First-principles data

At the r2SCAN with HSE06 band edges level, magnesium incorporated on the gallium sublattice in trigonal ordered CuIn$_{0.5}$Ga$_{0.5}$O$_{2}$ (space group P-3m1) (in the growth that favours it most) (remark: further charges may be stable) shows a formation energy (E$_{F}$ = E$_{g}$/2) of 0.01 eV.

At the r2SCAN+SOC level, tetragonal Fe$_{5}$IrSi$_{2}$ (space group P-4m2) shows a magnetocrystalline anisotropy K of -0.18 MJ/m³ and a magnetocrystalline anisotropy energy of -0.021 meV per magnetic atom.

According to GW (G0W0 from r2SCAN), rhombohedral Ag$_{2}$GeTeO$_{6}$ (space group R3) has a computed E$_{g}$^dir of 2.70 eV, a bandgap calculated with spin–orbit coupling (SOC) of 2.65 eV and a computed direct band gap with SOC of 2.66 eV.

At the DFT-r2SCAN level, rhombohedral Ba$_{3}$Rh$_{6}$PtB$_{2}$ (space group R-3m) shows an electric field gradient V$_{zz}$ at Pt of -42.5 ×10²¹ V/m² and an asymmetry parameter η of the Pt EFG tensor of 0.00.

At the HSE06+SOC level, hexagonal Sr$_{6}$GaN$_{5}$ (space group P6$_{3}$/mcm) shows an intrinsic Seebeck coefficient at 600 K with DOS scattering of -976 uV/K.

At the r2SCAN with HSE06 band edges level, silicon incorporated on the vanadium sublattice in monoclinic SrSnV$_{2}$O$_{8}$ (space group C2/c) (in the growth that favours it most) shows an E$_{f}$(q = 0, E$_{F}$ = E$_{VBM}$) of 2.37 eV and an E$_{f}$(q = -1, E$_{F}$ = E$_{VBM}$) of 4.03 eV.

According to DFT-r2SCAN, tetragonal SrIrGe$_{2}$Si (space group I4mm) has a magnitude of C$_{Q}$(Ir) of 67.4 MHz and a frequency of the uppermost Ir NQR line of 33.7 MHz.

At the r2SCAN+SOC level, orthorhombic FePd$_{6}$Cu$_{5}$ (space group Cmmm) shows an orbital moment of Fe for c-axis magnetisation of 0.057 μ_B and a m$_{L}$(Fe) with spins along the a direction of 0.057 μ_B.

According to HSE06+SOC, electron transport in CaAl2Si2-type BaCd$_{2}$As$_{2}$ has a maximum power factor divided by relaxation time at room temperature of 5.9 ×10¹⁰ W/(m K² s), a maximum power factor divided by relaxation time at 600 K of 18 ×10¹⁰ W/(m K² s) and a maximum power factor divided by relaxation time at 900 K of 44 ×10¹⁰ W/(m K² s).

According to DFT-r2SCAN, CaCoPt2Si2 (space group Cmmm) has an asymmetry parameter η of the Co EFG tensor of 0.19.

At the DFT-r2SCAN level, orthorhombic La$_{2}$FeIrSi$_{4}$ (space group Amm2) shows an asymmetry parameter η of the Fe EFG tensor of 0.36, an electric field gradient V$_{zz}$ at Ir of 1.84 ×10²¹ V/m², an asymmetry parameter η of the Ir EFG tensor of 0.71, a magnitude of C$_{Q}$(Ir) of 36.4 MHz and a frequency of the uppermost Ir NQR line of 19.6 MHz.

At the r2SCAN+U level, tetragonal holmium chromate(V) (HoCrO$_{4}$) (space group I4$_{1}$22) shows a root-mean-square displacement of holmium along the c axis at 298 K of 0.061 angstrom, a square root of the mean-square displacement (MSD) of Ho along an axis normal to c at 298 K of 0.070 angstrom, a root-mean-square displacement of chromium along the c axis at 298 K of 0.056 angstrom, a square root of the mean-square displacement (MSD) of Cr along an axis normal to c at 298 K of 0.069 angstrom, a root-mean-square displacement of oxygen along the c axis at 298 K of 0.082 angstrom and a square root of the mean-square displacement (MSD) of O along an axis normal to c at 298 K of 0.099 angstrom.

At the DFT-r2SCAN level, monoclinic Rb$_{2}$VTeSe$_{2}$ (space group C2/m) shows a mean spins by Hirshfeld partitioning (V) of 0.57 μB.

At the DFT-r2SCAN level, tetragonal Zr$_{2}$Ni$_{2}$IrPtAl$_{2}$ (space group P-4m2) shows a magnitude of C$_{Q}$(Ir) of 14.1 MHz, a frequency of the uppermost Ir NQR line of 7.69 MHz, an electric field gradient V$_{zz}$ at Pt of -2.88 ×10²¹ V/m², an asymmetry parameter η of the Pt EFG tensor of 0.02 and an asymmetry parameter η of the Al EFG tensor of 0.06.

According to r2SCAN+rVV10 with HSE06 band edges, interstitial germanium in monoclinic PdGeS$_{3}$ (space group C2/m) (in the growth that favours it most) (remark: further charges may be stable) has a formation energy (E$_{F}$ = E$_{g}$/2) of 1.62 eV.

According to DFT-HSE06, As vacancy in BeZnSn2As4 (space group I-4) has a (+1/0) CTL above the VBM of 0.25 eV, a (+1/0) CTL below the CBM of 0.90 eV, a (0/-1) CTL above the VBM of 0.54 eV and a (0/-1) CTL below the CBM of 0.61 eV.